{"formula": "short-circuited W(110)/ZrO2(001)/W(110) capacitor with a monoclinic (P21/c) film", "case": "8 cation planes thick, clamped to the polar phase's lattice, twofold axis a along the polar phase's long axis, bcc W strained to fit the film, abrupt single-domain model", "xc": "HSE06 band edges on the r2SCAN+rVV10 line-up", "remark": "this method missed its lab check", "two-interface average electron barrier Φe [eV]": 1.28, "two-interface average hole barrier Φh [eV]": 4.00}
{"formula": "one additional O atom incorporated in an amorphous Ta75Si25 matrix", "case": "in one cell, at the highest saddle of the easiest endless path, with nearby atoms Ta 1.99, Ta 2.03, Ta 2.04, Ta 2.07 Å away, without zero-point energy", "xc": "PBEsol on rescaled r2SCAN geometries", "remark": "not checked against measurements; for H in metallic glasses such barriers are mostly above the measured ones; a learned potential made the glass", "overall activation barrier per atom for permeation from triplet O2 in the gas phase [eV]": -1.84, "activation energy for diffusion Qd [eV]": 2.13}
{"formula": "the reaction CH3CH2C* → CH3CHC* + H* on N-terminated ε-TaN(10-11)", "xc": "harmonic transition-state theory on optB88-vdW//rev-vdW-DF2", "remark": "the same calculation in rev-vdW-DF2 missed its lab check on barriers; the barrier may be too low, as DFT didn't follow the whole path", "log10 of the forward rate coefficient in s⁻¹ at 200 °C": 8.2, "log10 of the forward rate coefficient in s⁻¹ at 300 °C": 9.0, "log10 of the forward rate coefficient in s⁻¹ at 400 °C": 9.6, "log10 of the backward rate constant in site⁻¹ s⁻¹ at 300 °C and unit coverages": 4.2}
{"formula": "amorphous indium gallium zinc oxide with an atomic ratio of In:Ga:Zn = 1:2:1", "case": "O atom (bonded to 1 In and 3 Ga; to 2 In and 2 Ga without the defect; 2.12 Å from the defect) at an O vacancy (charge 0; the missing O was bonded to 1 In and 2 Ga; nearest metals In at 1.6 Å, Ga at 1.7 Å, Ga at 2.1 Å, Ga at 3.5 Å and Ga at 3.7 Å)", "xc": "LAK on r2SCAN geometries", "remark": "such values missed their lab check; a learned potential made the glass", "C_Q(¹⁷O) [MHz]": 2.43}
{"formula": "the gas-phase dissociation ZnCl2(py)⁺ → ZnCl2 + pyridine⁺", "case": "py: pyridine", "xc": "ωB97M-V//ωB97X-D3(BJ)", "remark": "not checked against measurements", "fragmentation energy at 0 K [eV]": 0.65}
{"formula": "N vacancy in the near-interface region of Si3N4 on polar-face Al0.25Ga0.75N", "case": "0.8 Å deep in Al0.25Ga0.75N from interface 2, the N-polar (000-1) face of Al0.25Ga0.75N in contact with Si3N4, coordinated by 3 Ga and 1 Si", "xc": "HSE06", "remark": "one site in one model; this method missed its lab check", "69Ga isotropic hyperfine interaction at the main spin-bearing atom, charge state +2 [MHz]": 201.4}
{"formula": "HCHO* → CH2* + O* on Cu(111)", "xc": "r2SCAN+rVV10//rev-vdW-DF2", "remark": "not checked against measurements", "ΔE_rxn (species adsorbed separately) [eV]": 0.20}
{"formula": "CuAu-I ordered In0.5Ga0.5As", "sg": "P-4m2, no. 115", "case": "H_i–H_i complex, ordered model with indium and gallium on alternate (001) planes (actual alloy mostly disordered), defect charge 0", "xc": "r2SCAN", "As Bader charge averaged over 4 atoms located 2.7 Å from the center of the defect [e]": -0.67, "In Bader charge averaged over 2 atoms located 2.9 Å from the center of the defect [e]": 0.71, "In Bader charge averaged over 2 atoms located 3.0 Å from the center of the defect [e]": 0.71, "Ga Bader charge averaged over 2 atoms located 3.0 Å from the center of the defect [e]": 0.68, "As Bader charge averaged over 4 atoms located 4.8 Å from the center of the defect [e]": -0.69, "Ga Bader charge averaged over 4 atoms located 5.1 Å from the center of the defect [e]": 0.68}
{"formula": "low-cristobalite SiO2(101) carrying 4.9 single silanol (≡Si–OH) sites per nm²", "case": "etch step (*O)3SnF + HCl(g) → (*O)2SnClF···*OH (HCl adding across the Sn-O back bond; Sn in place of the reacting Si atom), 1.63 nm² slab model", "xc": "r2SCAN+rVV10", "remark": "charges from the smooth valence density", "net atomic charge of the reacting Sn in the TS from Bader analysis [e]": 2.55, "net atomic charge of the reacting O in the TS from Bader analysis [e]": -1.41, "net atomic charge of the reacting Cl in the TS from Bader analysis [e]": -0.45, "net atomic charge of the reacting H in the TS from Bader analysis [e]": 0.48}
{"formula": "zinc-blende GaP", "sg": "F-43m", "case": "Ru on Ga's site, net spin 1 μB at charge 0 and 2 μB at charge -1", "xc": "DD-r2SCAN", "remark": "the spin is unsure; from an extrapolated curve; such barriers missed their lab check, and real ones can be far lower", "classical electron capture barrier at charge 0 from the configuration coordinate diagram [eV]": 0.79, "classical hole capture barrier at charge -1 from the configuration coordinate diagram [eV]": 2.19}
{"formula": "β-Si3N4(0001) with 6.0 NH2 and 6.0 NH per nm²", "case": "reaction N-H* + SiMe2(NMe2)2 → N-SiMe(NMe2)2* + CH4 (first ligand exchange), 1.50 nm² cell", "xc": "r2SCAN+rVV10", "Si-N internuclear distance across the new bond in the optimized product structure [Å]": 1.72}
{"formula": "elementary step cyclo[CH2CH2CH2CH2CH]* → cyclo[CH2CH2CH2CHCH]* + H* on the Ir(211) surface", "xc": "harmonic transition-state theory on rev-vdW-DF2", "remark": "this method missed its lab check on barriers", "log10 of the forward rate coefficient in s⁻¹ at 200 °C": 13.0, "log10 of the forward rate coefficient in s⁻¹ at 300 °C": 13.1, "log10 of the forward rate coefficient in s⁻¹ at 400 °C": 13.1, "log10 of the backward rate constant in site⁻¹ s⁻¹ at 300 °C and unit coverages": 4.8}
{"formula": "amorphous Ga-Zn-O with Ga:Zn = 5:1", "case": "Ga atom (bonded to 4 O at 1.82 to 1.85 Å), quenched structure 2, no defects", "xc": "r2SCAN", "remark": "such values missed their lab check; a learned potential made the glass", "nuclear quadrupole coupling constant C_Q of ⁷¹Ga [MHz]": 11.9, "quadrupolar asymmetry": 0.62}
{"formula": "monoclinic HfO2(010) between TiN(001) electrodes", "case": "Ti atom (bonded to 5 N at 2.05 to 2.13 Å and 1 O at 2.12 Å; bonded to the added O; 2.2 Å into the electrode from the electrode's outer plane) at O on N's site (in the electrode's outer plane) in a stack", "xc": "LAK ΔSCF on r2SCAN geometries", "remark": "atoms' shifts narrowly missed their lab check; one small model of the interface; the stack has a lower, rebuilt form", "XPS binding energy of Ti 2p3/2 with respect to the Fermi level, calibrated to a single experimental line [eV]": 454.84, "Ti 2p core-level shift (CLS) referenced to the mean binding energy within the electrode in the absence of the defect [eV]": -0.12}
{"formula": "gas-phase reaction AlBr3 + HF → AlFBr2 + HBr", "xc": "CCSD(T)//PBE0-D3(BJ)", "remark": "not checked against measurements; the saddle lies below the separated products; the reactants first form a complex; the barrier from the reactants' complex may be much higher", "HTS − ΣH(separated reactants) at 298 K, one step [kJ mol⁻¹]": -31.5}
{"formula": "amorphous InGaZnO4 with 6.9 OH per nm²", "case": "reaction OH* + aniline → NHPh* + H2O, 1.16 nm² cell", "xc": "HSE06-D3(BJ)//r2SCAN+rVV10", "remark": "not checked against measurements; one patch of a glass that a learned potential made; the slab has a lower form", "E(adsorbed products) − E(separated reactants) [eV]": -0.81}
{"formula": "a-SiCN:H with 39 at.% H (modeled as Si36N22C28H54)", "case": "one N2 molecule, diffusion bottleneck in a single cell, its center 1.94 Å from the closest atom of the guest-free glass, closest contact d(N–H) = 2.20 Å", "xc": "transition-state theory on r2SCAN+rVV10", "remark": "not checked against measurements; the glass is a bond-switching model; a lower path may be missing; uncertain by an order of magnitude or more; a real film may be far more permeable", "decimal logarithm of the permeability P (mol m⁻¹ s⁻¹ Pa⁻¹) of that simulation cell in the dilute-gas limit at 25 °C": -24.2, "decimal logarithm of the permeability P (mol m⁻¹ s⁻¹ Pa⁻¹) of that simulation cell in the dilute-gas limit at 200 °C": -20.7, "decimal logarithm of the permeability P (mol m⁻¹ s⁻¹ Pa⁻¹) of that simulation cell in the dilute-gas limit at 400 °C": -18.9}
{"formula": "unsupported 6-cation-layer (001) slab cleaved from ferroelectric o-Hf0.5Zr0.5O2 (Pca21)", "case": "polar axis c, Hf and Zr in alternate planes, with 1 × (O²⁻ added on the positive face and O²⁻ taken off on the negative face) per 26 Å² cell, faces named by its polarization as cut", "xc": "r2SCAN on r2SCAN+rVV10 geometries", "remark": "not checked against measurements", "total energy of the corresponding bulk phase relative to the bulk m-phase (P21/c) [meV per cation]": 55.3}
{"formula": "isolated neutral As–Rb atom pair", "case": "head-on impact, CM-frame energies, lowest electronic state obtained", "xc": "scalar-relativistic ωB97M-V", "remark": "not checked against measurements", "r_min(E = 1000 eV) [Å]": 0.616, "r_min(E = 3000 eV) [Å]": 0.4306}
{"formula": "the aqueous reaction H2O2 + [Si(OH)(BH3)(SiH3)2]⁻ → H2O + [Si(OH)(BH3)(SiH3)(OSiH3)]⁻", "case": "undissociated molecules at 1 mol/L in pure water, no explicit solvent", "xc": "PBE0-D3(BJ)/SMD//B3LYP-D4", "remark": "checked against only a few measurements", "reaction Gibbs energy ΔrG at 25 °C [kJ mol⁻¹]": -493.9}
{"formula": "amorphous In-Ga-Zn oxide (In:Ga:Zn = 5:1:6)", "case": "In atom (bonded to 5 O; 2.59 Å from the defect) at an O vacancy holding two H (charge +2; as one H on metal and a hydroxyl; the missing O was bonded to 3 In; nearest metals In at 2.0 Å, In at 2.3 Å, In at 2.6 Å, In at 2.9 Å and In at 3.3 Å)", "xc": "r2SCAN", "remark": "not checked against measurements; a learned potential made the glass; without the cell's charged background, about 0.2 eV higher per unit of positive charge; with the core hole its sign may differ", "In 1s binding energy shift without final-state effects, relative to the In average in the defect-free film [eV]": 0.20, "initial-state ΔBE(In 1s) vs. the same atom without the defect [eV]": 0.23}
{"formula": "rutile TiO2", "case": "Y_Ti defect, charge -1, atom: Ti with 6 O at 1.89 to 2.00 Å, 3.0 Å from the defect", "xc": "r2SCAN", "ground-state partial charge on titanium from Bader analysis [e]": 2.32, "defect-induced change in the Bader charge on titanium [e]": -0.02}
{"formula": "nonpolar orthorhombic Pbcn polymorph of HfO2 at an Be cation fraction of 3.12% and a compensating O-vacancy site fraction of 1.56%", "case": "zero stress, one Hf31BeO63 special quasirandom structure (SQS)", "xc": "HSE06 on r2SCAN+rVV10 geometries", "remark": "not checked against measurements", "calculated band-gap energy (counting any defect levels) [eV]": 5.8}
{"formula": "amorphous In-Ga-Zn oxide (In:Ga:Zn = 1:1:4)", "case": "Zn atom (bonded to 4 O; 3.81 Å from the defect) at interstitial H (charge -1; as a hydroxyl; nearest metals Zn at 2.5 Å, In at 2.5 Å, Zn at 2.6 Å, Zn at 2.6 Å and In at 2.7 Å)", "xc": "HSE06 on r2SCAN geometries", "remark": "such values missed their lab check; a learned potential made the glass; it may ionize in a larger cell; metals trap two of the electrons, and in HSE06 such forms are almost never as stable as charge +1; includes a lasting rearrangement of the glass", "nuclear quadrupole coupling constant C_Q of ⁶⁷Zn [MHz]": -26.2}